V2MoRe (space group Fm-3m) was studied in r²SCAN+DMFT at 600 K with a fixed double counting, where its relative DMFT spectral weight of the magnetic ions at the poorer gap edge (taken as 0 for no gap or a gap set by a wide band) equals 0.00 %. Within HSE06+D3, C7H2N2S2F3 (space group P-1) is found to have a net magnetic moment μ of 0.00 μB/atom. In2V2O7 (space group C2/m) was studied in r²SCAN+U, where its modulus of rigidity (G) equals 47 GPa and its tensile modulus equals 126 GPa. Within a learned potential, quasi-harmonic to first order, on a structure that the potential relaxed and DFT didn't, HfTa3C4 (space group Pm-3m) is found to have an average linear thermal expansion coefficient at 300 K (machine-learning potential) of 5.5 ×10⁻⁶ K⁻¹, an average linear CTE (300–1000 K, MLIP) of 6.5 ×10⁻⁶ K⁻¹, a thermodynamic Grüneisen parameter at 300 K computed with a machine-learned interatomic potential of 1.91, a thermal pressure coefficient at 300 K from a machine-learning potential of 5.13 MPa/K, an a-axis CTE at 300 K (MLIP) of 5.5 ×10⁻⁶ K⁻¹ and a b-axis CTE at 300 K (ML potential) of 5.5 ×10⁻⁶ K⁻¹.